Computed values

BaSrCu2Sn4 (Amm2) was studied in DFT (r2SCAN), where its energy of formation equals -0.48 eV per atom. Within r²SCAN+U, monoclinic Br8Ca2NaPu (P2/m) is found to have a volume of 33.5 Å³ per atom. Within r²SCAN+rVV10, monoclinic I2S2Sn3 (C2/m) is found to have an electron density of states mass of 0.27 m_e, an effective density of conduction states at 300 K of 3.6e+18 per cm³, a distance to the next conduction band of 0.82 eV, a hole mass of 0.35 m_e, a hole density of states mass of 0.54 m_e and an effective density of valence states at 300 K of 1e+19 per cm³. monoclinic Au2InNiO6 (C2/c) was studied in r²SCAN+U, where its elastic constant (C44) equals 33.3 GPa, its elastic constant (C55) equals 54.3 GPa, its elastic constant (C66) equals 89.7 GPa, its elastic constant (C15) equals 73.4 GPa, its elastic constant (C25) equals 10.6 GPa and its elastic constant (C35) equals 7.7 GPa. orthorhombic F8K2Re (Pnma) was studied in DFT (r2SCAN), where its elastic constant (C44) equals 16.0 GPa, its elastic constant (C55) equals 15.9 GPa and its elastic constant (C66) equals 13.2 GPa. Within r²SCAN+U, AgCoF3 (C2/m) is found to have an electron mass (along b) of 0.50 m_e, an electron mass (at 11° from the normal to the ab plane) of 0.58 m_e and an electron mass (at 11° from a) of 0.74 m_e. Within DFT (r2SCAN), ScHfFeRh (P4mm) is found to have a resistivity times mean free path along worst axis of 27.8 ×10⁻¹⁶ Ω m². monoclinic AgCuGeSe3 (Cc) was studied in r²SCAN + SOC, where its valence spin splitting equals 43 meV, its conduction spin splitting equals 47 meV and its conduction spin splitting coefficient α equals 0.89 eV Å. tetragonal Hf2Ni9Sb (P4/mmm) was studied in DFT (r2SCAN), where its elastic constant (C11) equals 294 GPa, its elastic constant (C12) equals 144 GPa, its elastic constant (C13) equals 147 GPa, its elastic constant (C33) equals 284 GPa, its elastic constant (C44) equals 108 GPa and its elastic constant (C66) equals 111 GPa. Within DFT (r2SCAN), monoclinic BiBrCdS2 (C2/m) is found to have a mean Bader charge (Bi) of 1.37 e, a mean Bader charge (Cd) of 1.05 e, a mean Bader charge (S) of -0.90 e and a mean Bader charge (Br) of -0.62 e. Within r²SCAN+rVV10, orthorhombic AsBa2GaGe (Pmmn) is found to have an interband ε2 (3 eV) of 8.7 and an interband ε2 (5 eV) of 9.0. Within r²SCAN+rVV10, triclinic HgC12N6H8Br2 (P-1) is found to have a gap slope with pressure of -121 meV/GPa, a calculated gap slope with log volume of 1.52 eV, a calculated least direct gap slope with log volume of 1.50 eV and a hydrostatic bulk modulus of 12.6 GPa. Hf2TiN3 (I4/mmm) was studied in DFT (r2SCAN), where its field gradient Vzz (Hf) equals 2.92 ×10²¹ V/m², its field gradient's asymmetry (Hf) equals 0.00, its quadrupole coupling size (Hf) equals 238 MHz, its highest NQR line (Hf) equals 51.0 MHz, its field gradient Vzz (Ti) equals -1.15 ×10²¹ V/m² and its field gradient's asymmetry (Ti) equals 0.00. Within r²SCAN+rVV10, monoclinic C13H15ClN2O (P2_1) is found to have an electron mass (at 2° from c) of 1.7 m_e, an electron mass (along b) of 4.2 m_e and an electron mass (at 2° from the normal to the bc plane) of 29 m_e. Within hybrid DFT (HSE06), Tl3HfF7 (R3m) is found to have a calculated least direct gap of 4.56 eV, a calculated band gap with spin-orbit coupling of 4.19 eV and a calculated least direct gap with spin-orbit coupling of 4.43 eV. Ag3Hf3S8 (R-3m) was studied in DFT (r2SCAN), where its nearest neighbours (Ag–S) equals 2.49 Å and its nearest neighbours (Hf–S) equals 2.53 Å. Within DFT (r2SCAN), monoclinic Al2Ga2Mg (C2/c) is found to have a field gradient Vzz (Mg) of 0.39 ×10²¹ V/m², a field gradient's asymmetry (Mg) of 0.34, a quadrupole coupling size (Mg) of 1.85 MHz, a highest NQR line (Mg) of 0.544 MHz, a field gradient Vzz (Al) of -0.60 ×10²¹ V/m² and a field gradient's asymmetry (Al) of 0.45. Within DFT (r2SCAN), orthorhombic Ag5Cl2PSe4 (Amm2) is found to have an energy of formation of -0.34 eV per atom. Within DFT (r2SCAN), monoclinic LaN4Y2Zr (P2/m) is found to have an elastic constant (C46) of 3.2 GPa. orthorhombic NiPtSr2 (Amm2) was studied in DFT (r2SCAN), where its states at the Fermi level per eV per atom of its element (Sr 4d) equals 0.29, its states at the Fermi level per eV per atom of its element (Ni 3d) equals 0.76 and its states at the Fermi level per eV per atom of its element (Pt 5d) equals 0.31. triclinic C16H20CuN14 (P-1) was studied in r²SCAN+rVV10, where its site moments (Cu) equals 0.66 μB. Within r²SCAN+U, monoclinic MoO6Sr2U (P2_1/c) is found to have an electrons per atom (filled shells, O 2p) of 4.9 and a band centre from the valence band top (filled shells, O 2p) of -3.58 eV. Rb2GdF5 (Pnma) was studied in DFT (r2SCAN), where its site moments (Gd) equals 6.84 μB. orthorhombic CrNi5Pt6 (Immm) was studied in DFT (r2SCAN), where its log moment slope with log volume equals 1.24 and its hydrostatic bulk modulus equals 222 GPa. orthorhombic Ba6Rh2Se (Pnnm) was studied in DFT (r2SCAN), where its calculated band gap equals 0.00 eV. Within r²SCAN+rVV10, K3Pu2HfSe6 (C2/m) is found to have a volume of 28.5 Å³ per atom. tetragonal Ni2PtTi2 (P4/mbm) was studied in DFT (r2SCAN), where its mean Bader basin volume (Ti) equals 9.2 Å³, its mean Bader basin volume (Ni) equals 13.8 Å³ and its mean Bader basin volume (Pt) equals 20.8 Å³. orthorhombic MgRuZn (Imma) was studied in DFT (r2SCAN), where its mean Bader charge (Mg) equals 1.58 e, its mean Bader charge (Ru) equals -1.34 e and its mean Bader charge (Zn) equals -0.24 e. Within hybrid DFT (HSE06), rhombohedral Al3F12NaTl2 (R-3m) is found to have a calculated least direct gap of 6.97 eV, a calculated band gap with spin-orbit coupling of 6.61 eV and a calculated least direct gap with spin-orbit coupling of 6.64 eV. cubic Fe15Rh (Pm-3m) was studied in DFT (r2SCAN) (remark: metallic, and in good metals electrons carry most of the heat), where its bulk over shear modulus equals 3.07, its longitudinal sound speed equals 5.67 km/s, its transverse sound speed equals 2.70 km/s, its mean sound speed equals 3.04 km/s, its Debye temperature equals 396 K and its minimum lattice thermal conductivity equals 1.2 W/(m K). Within r²SCAN+rVV10, monoclinic AgPuSeTe (C2/m) is found to have an electron mass (along a) of 6.2 m_e and an electron mass (along b) of 23 m_e. Nb5Pt4Au (P4/mmm) was studied in DFT (r2SCAN), where its absorption of a small sphere in water (400 to 700 nm) equals 13 μm²/μm³ and its absorption of a small sphere in water (700 to 1350 nm) equals 4.0 μm²/μm³.